[LC-ωPBE] MnGa₂S₂Se₂ [P1] (remark: without LO-TO splitting): highest optical phonon frequency at Γ = 380 1/cm
[PET-MAD-S 1.6 (machine-learned potential)] Lu4SiGeS2 [Cmmm] (remark: without LO-TO splitting): highest optical phonon frequency at Γ = 323 1/cm
[MACE-MPA-0 (machine-learned potential)] Sc4CoCu3 [Pmm2] (remark: without LO-TO splitting): highest optical phonon frequency at Γ = 213 1/cm
[HSE06 hybrid DFT] LiMgPtBi [F-43m] (remark: without LO-TO splitting): highest optical phonon frequency at Γ = 296 1/cm